With r²SCAN, we obtain for BaMg3 (space group Fm-3m) an absorption of a small sphere in water (400 to 700 nm) of 18 μm²/μm³ and an absorption of a small sphere in water (700 to 1350 nm) of 5.7 μm²/μm³.

Calculations on tetragonal Ru2Rh9Pt (space group P4/mmm, tetragonal) with r²SCAN yield a states at the Fermi level of 1.11 per eV per atom.

Calculations on CaCuPuSe3 (space group Cmcm) with r²SCAN yield a computed band gap of 0.44 eV.

With r²SCAN, we obtain for tetragonal CaCo4Si6 (space group I-42m, tetragonal) a states at the Fermi level per eV per atom of its element (Ca 3d) of 0.11, a states at the Fermi level per eV per atom of its element (Co 3d) of 0.51 and a states at the Fermi level per eV per atom of its element (Si 3p) of 0.16.

Calculations on CaGeSe2 (space group Pmn21) with r2SCAN+rVV10 yield a distance to the next valence band of 0.16 eV.

Calculations on orthorhombic LaGeSb (space group Cmcm, orthorhombic) with r2SCAN+rVV10 yield a resistivity times mean free path along worst axis of 116 ×10⁻¹⁶ Ω m².

Calculations on trigonal Pd4Pt7Cu (space group P-3m1, trigonal) with r²SCAN yield a nearest neighbours (Pt–Cu) of 2.62 Å, a nearest neighbours (Pd–Pd) of 2.75 Å and a nearest neighbours (Pt–Pt) of 2.75 Å.

With r²SCAN, we obtain for Sc4PtGa3 (space group P4/mmm) an interband ε2 (0.5 eV) of 22, an interband ε2 (0.75 eV) of 30, an interband ε2 (1 eV) of 44, an interband ε2 (1.25 eV) of 45, an interband ε2 (1.5 eV) of 34 and an interband ε2 (2 eV) of 21.